We ran DFT-HSE06 on GaAlO2 in R-3m and found that its highest principal lattice thermal conductivity at room temperature from the Peierls–Boltzmann equation with the HSE06 hybrid functional is 44.17 W/(m K).